DFT results

## CsNd2Br7 (space group Cmc21)
HSE results
remark: 4f levels left out
calculated energy band gap: 4.44 eV

## Sc8O7N (space group Pmmm, no. 47)
r²SCAN results
calculated energy band gap: 0.00 eV

## GaGeSe (space group P-3m1, no. 164)
HSE results
calculated energy band gap: 1.08 eV

## LiI2 (space group Cm, no. 8)
r2SCAN+D4 results
calculated energy band gap: 1.29 eV

## SnInCo3S2 (space group R-3m, no. 166)
HSE results
calculated energy band gap: 0.72 eV

## Mg7Ge2Bi2 (space group P-4m2), start: r²SCAN
GW (G₀W₀@r2SCAN) results
calculated energy band gap: 1.10 eV

## Ca5Y3Cu8O16 (space group P4/mmm)
r²SCAN results
calculated energy band gap: 0.00 eV

## La6BiSe7 (space group R3)
r²SCAN results
calculated energy band gap: 0.00 eV